Cs2RbCu2F7 (I4/mmm) by r2SCAN+U => magnitude of the Rb quadrupole coupling constant 1.05 MHz, highest zero-field quadrupole resonance frequency of the Rb nuclei 0.527 MHz, EFG Vzz (Cu) 28.6 ×10²¹ V/m², EFG asymmetry parameter η at the Cu site 0.00, magnitude of the Cu quadrupole coupling constant 152 MHz, highest zero-field quadrupole resonance frequency of the Cu nuclei 76.0 MHz
Cu₆MnCm₄S₁₀ (P1̄, no. 2) by r2SCAN meta-GGA => EFG Vzz (Mn) -2.53 ×10²¹ V/m², EFG asymmetry parameter η at the Mn site 0.80, magnitude of the Mn quadrupole coupling constant 20.2 MHz, highest zero-field quadrupole resonance frequency of the Mn nuclei 5.52 MHz
VSe₃ (P2₁/m, no. 11) by r2SCAN+rVV10 => E_form -0.6 eV/atom
Rb₂UCl₆ (P2₁/c, no. 14) by r2SCAN+U => average volume per atom 35 Å3/atom
La₆Ga₂Si (Immm, no. 71) by r2SCAN meta-GGA => Ga–Ga nearest-neighbor distance 2.55 angstrom, shortest La–Ga bond length 3.11 angstrom, shortest La–Si bond length 3.16 angstrom
LiCeCuP₂ (P3m1, no. 156) by r2SCAN meta-GGA => splitting of the top two valence bands 0.00 eV
ordered MgTe₀.₈Se₀.₂ (P3m1, no. 156) by r2SCAN+rVV10 => shear modulus 13.2 GPa, modulus of elasticity 35.8 GPa, lateral contraction ratio ν 0.35, ρ 3.71 g cm⁻³, bulk modulus under hydrostatic loading 40.1 GPa, universal anisotropy index A^U 0.14
BaYNiSe₃ (Cmcm, no. 63) by r2SCAN+rVV10 => E_form -1.8 eV/atom